formula; system; method; remark; ΔH(298 K) of reaction [eV]
Ru(CH2CHCHCH2)(CO)3 (g) + 2 N2H4 (g) = Ru (s) + 4 HCN (g) + 3 CO (g) + 5 H2 (g); -; ωB97M(2) with measured sublimation enthalpies; the same calculation in ωB97M-V missed its lab check; 4.69
the reaction Mo((CH3)3CN)2(N(CH3)2)2(g) + 4 O3(g) → Mo(s) + 12 CO(g) + 15 H2(g) + 2 N2(g); -; ωB97M(2) with measured sublimation enthalpies; the same calculation in ωB97M-V missed its lab check; -19.15
reaction Rh(C2H4)2(acac)(g) + 3 NH3(g) → Rh(s) + 2 C2H4(g) + 3 HCN(g) + 2 CO(g) + 13/2 H2(g); acac: acetylacetonate; ωB97M(2) with measured sublimation enthalpies; the same calculation in ωB97M-V missed its lab check; 7.33
reaction Ir(cod)Cp(g) + 1/4 CH3OH(g) → Ir(s) + cod(g) + CpH(g) + 1/4 CO(g); cod: 1,5-cyclooctadiene; CCSD(T) with measured sublimation enthalpies; -; 0.64